The (100) surface of Ru2Rh3Pt4 [C2/m] (10.9 Å film) was studied in HISS (remark: doubtful: it includes the strain energy of another functional's geometry), where its surface energy equals 3.1 J/m².

Within DFT (r2SCAN), the (10-11) Co2Sb3 surface [#167] (5.2 Å thick layer) is found to have a surface energy of 1.0 J/m².

Within DFT-LDA, the (001) Ag4Cu surface [#63] (6.0 Å thick layer) (remark: doubtful: it includes the strain energy of another functional's geometry) is found to have a surface energy of 1.5 J/m².

the (0001) NiGeO3 surface [#148] (9.1 Å thick layer) was studied in hybrid DFT (HSE06), where its surface energy equals 0.8 J/m².

the (11-20) Y2NiZnO6 surface [#148] (5.4 Å thick layer) was studied in DFT (PBEsol), where its surface energy equals 1.1 J/m².

the (001) Ni4Al surface [#87] (5.3 Å thick layer) was studied in DFT (r2SCAN), where its surface energy equals 2.5 J/m².

Within BEEF-vdW, the (11-20) LaPt4CuGa2 surface [#166] (4.2 Å thick layer) (remark: doubtful: it includes the strain energy of another functional's geometry) is found to have a surface energy of 1.1 J/m².

the (10-10) Nb2CoAl3 surface [#194] (13.3 Å thick layer) was studied in r2SCAN-L (remark: doubtful: it includes the strain energy of another functional's geometry), where its surface energy equals 2.0 J/m².

Within optB88-vdW, the (100) CuGaAl surface [#129] (16.3 Å thick layer) (remark: doubtful: it includes the strain energy of another functional's geometry) is found to have a surface energy of 1.1 J/m².

Within DFT (r2SCAN), the (11-20) PtFeO2 surface [#166] (6.9 Å thick layer) is found to have a surface energy of 1.2 J/m².

Within DFT-LDA, the (010) ordered MoSi0.5Ge1.5 surface [#8] (6.5 Å thick layer) (remark: doubtful: it includes the strain energy of another functional's geometry) is found to have a surface energy of 2.5 J/m².

Within DFT (PBEsol), the (100) SrSnS2F surface [#129] (3.9 Å thick layer) is found to have a surface energy of 0.5 J/m².

Within r2SCAN+SOC, the (100) HfPtPdCu surface [#119] (4.0 Å thick layer) is found to have a surface energy of 2.1 J/m².

The (100) surface of MoIr8 [I4/mmm] (4.1 Å film) was studied in PET-MAD-S 1.6 (machine-learned potential), where its surface energy equals 3.0 J/m².

Within hybrid DFT (HSE06), the (11-20) Ti3AgS6 surface [#148] (11.7 Å thick layer) (remark: doubtful: it includes the strain energy of another functional's geometry) is found to have a surface energy of 0.4 J/m².

Within DFT (r2SCAN), the (010) surface of HfPdSb [Pnma] (4.4 Å film) is found to have a surface energy of 0.9 J/m².

the (100) Mn3Co surface [#139] (8.7 Å thick layer) was studied in MEAM (force field), where its surface energy equals 1.7 J/m².

Within HSEsol, the (110) ReGaSi surface [#129] (4.5 Å thick layer) (remark: doubtful: it includes the strain energy of another functional's geometry) is found to have a surface energy of 2.6 J/m².

Within DFT (r2SCAN), the (0001) surface of Mg3Ga [R-3m] (9.9 Å film) is found to have a surface energy of 0.6 J/m².

the (001) SrAu3Sn2 surface [#12] (13.2 Å thick layer) was studied in DFT (r2SCAN), where its surface energy equals 0.6 J/m².

Within DFT-LDA, the (101) surface of TiMo2Ga2 [P4/mbm] (9.1 Å film) (remark: doubtful: it includes the strain energy of another functional's geometry) is found to have a surface energy of 2.5 J/m².

the (10-10) Zr3Co2PtAl3 surface [#189] (18.0 Å thick layer) was studied in MACE-MPA-0 (machine-learned potential), where its surface energy equals 2.0 J/m².

the (11-20) LuLaO2 surface [#166] (8.4 Å thick layer) was studied in WC (remark: doubtful: it includes the strain energy of another functional's geometry), where its surface energy equals 1.7 J/m².

Within GAM, the (110) cubic potassium hexafluorogermanate surface (8.7 Å thick layer) (remark: doubtful: it includes the strain energy of another functional's geometry) is found to have a surface energy of 0.2 J/m².